Calculated properties

Within DFT (r2SCAN), a (10$\bar{1}$0)-oriented surface of Pd$_{6}$SiSb$_{2}$ (space group P$\bar{6}$2m, no. 189) (6.0 Å film) is found to have an electron work function of 4.7 eV. A (110)-oriented surface of TaMnCo$_{2}$ (space group Fm$\bar{3}$m, no. 225) (6.2 Å film) was studied in hybrid DFT (HSE06) (remark: doubtful: the result may owe much to the strain of another method's geometry), where its electron work function equals 4.7 eV. Within DFT (r2SCAN), a (110) film of Au5CuBi4 (about 12 Å thick) is found to have an electron work function of 4.4 eV. Within DFT (r2SCAN), a (101)-oriented surface of rutile vanadium dioxide (7.2 Å film) is found to have an electron work function of 5.1 eV. As measured, VO2 (P21/c) has a work function of 4.81 eV. A (100)-oriented surface of PtNi$_{3}$Al$_{4}$ (space group I4/mmm, no. 139) (8.2 Å film) was studied in BEEF-vdW, where its electron work function equals 4.9 eV. The (100) surface of ZrMoN (space group P4/nmm) (4.8 Å film) was studied in DFT (PBEsol), where its electron work function equals 3.6 eV. Within DFT (PBEsol), the (110) surface of K2OsBr6 (space group C2/m) (5.9 Å film) is found to have an electron work function of 5.2 eV. Within DFT (PBEsol), the (010) surface of Sr2Ir2Si (space group C2/c) (9.2 Å film) is found to have an electron work function of 3.0 eV. Within r2SCAN+rVV10, a (10$\bar{1}$1)-oriented surface of ScCo$_{6}$Ge$_{6}$ (space group P6/mmm, no. 191) (7.5 Å film) is found to have an electron work function of 5.0 eV. Within WC, a (10$\bar{1}$0)-oriented surface of FeAl$_{6}$Ge$_{2}$ (space group P$\bar{6}$2m, no. 189) (5.8 Å film) is found to have an electron work function of 4.2 eV. Within optB88-vdW, a (10-10) film of HfAgZn (about 13 Å thick (on the ordered crystal's own axes), with Cu for the outermost Ag) is found to have an electron work function of 4.5 eV. Within DFT (r2SCAN), a (010)-oriented surface of Ti$_{2}$TaNbO$_{8}$ (space group Immm, no. 71) (9.9 Å film) is found to have an electron work function of 4.5 eV.